h-BN, uniaxial [1-100] strain of -2.4%, laterally clamped by rev-vdW-DF2 → strain energy per atom 14.90 meV per atom, uniaxial stress σ (positive in tension) -22.38 GPa
trigonal Mo2 Se1 Te7 W2 [P3m1, trigonal] by rev-vdW-DF2 → V/N 25.0 Å³ per atom